Simulation summary

[r²SCAN+rVV10] CaLaBi (space group I4/mmm): energy of formation = -0.93 eV/atom
[r2SCAN] Sr3Si5 (space group P-62m): energy of formation = -0.44 eV/atom
[r²SCAN+rVV10] C4H7I2NS2 (space group Cc): energy of formation = -0.10 eV/atom
[r²SCAN+U+rVV10] Hg3FeO2F6 (space group R-3m): energy of formation = -1.56 eV/atom